Simulation summary

[DFT (PBEsol)] In2Zr4BC (space group P-3m1, no. 164): mean density of states in a window of roughly ±0.2 eV centred on EF = 0.489 states/eV per atom, isotropic shear modulus μ (Hill approximation) = 72.43 GPa, Young's modulus (Voigt–Reuss–Hill average) = 179.6 GPa, elastic constant C11 = 227.5 GPa, elastic constant C12 = 69.70 GPa, elastic constant C13 = 58.65 GPa
[DFT (PBEsol)] rock-salt LaO (space group Fm-3m), +3% biaxial strain in the (001) plane, other dimensions held: mean density of states in a window of roughly ±0.2 eV centred on EF = 0.537 states/eV per atom, average Fermi velocity = 6.648 10⁵ m/s, orientationally averaged unscreened plasma frequency = 6.402 eV, Drude ħω_p (ab-plane component) = 6.358 eV, c-axis Drude plasma frequency = 6.489 eV, orientation-averaged ρλ product = 8.906 10⁻¹⁶ Ω m²